Calculated properties

formula; space group; theory; remark; formation energy [eV per atom]
Ni2NF; P-4m2, #115; DFT (LDA); doubtful: it includes the strain energy of another functional's geometry; -0.70
ZnSiN2; R-3m; DFT-r2SCAN; doubtful: it includes the strain energy of another functional's geometry; -0.44
RuCoNiSi6; P3m1; DFT (LDA); doubtful: it includes the strain energy of another functional's geometry; -0.47
ordered Ga0.5In0.5P; P3m1, #156; PET-OMAD-S (machine-learned potential); -; -0.27
ZnGaAlS4; I-4, #82; PET-MAD-S 1.6+D3(BJ) (machine-learned potential); -; -1.13
Ag3In4Sb; Pm, #6; PET-OMat-S (machine-learned potential); -; 0.02
CsH2SbO4; P2_1, #4; DFT-PBE; -; -1.28
TaZrCN; R3m; SevenNet-0 (machine-learned potential); -; -1.11